DFT results

[r²SCAN+U] Cr9Ga3O19Sr [P63/mmc, #194]: maximum local magnetic moment = 2.42 μB, saturation magnetisation μ_0M_s = 0.00 T, FM stabilisation energy against the most favourable competing order = -29 meV per magnetic atom
[DFT (r2SCAN)] Co2FeMn [Fm-3m, #225]: maximum local magnetic moment = 3.14 μB, saturation magnetisation μ_0M_s = 2.31 T, absolute value of the spin polarization at E_F = 29 %, FM stabilisation energy against the most favourable competing order = 243 meV per magnetic atom